* Zn<sub>15</sub>PdO<sub>16</sub> (zinc palladium oxide) (P1): DFT (r2SCAN) rigidity modulus 37 GPa, Young's modulus E 102 GPa
* Ba2HoCu2CoO7 (Pmmm): r2SCAN+U rigidity modulus 63 GPa, Young's modulus E 161 GPa
* In<sub>3</sub>CrO<sub>6</sub> (indium chromium oxide) (R-3): DFT (r2SCAN) rigidity modulus 72 GPa, Young's modulus E 190 GPa
* Er<sub>5</sub>P<sub>4</sub>Se (R-3m): DFT (r2SCAN) rigidity modulus 66 GPa, Young's modulus E 161 GPa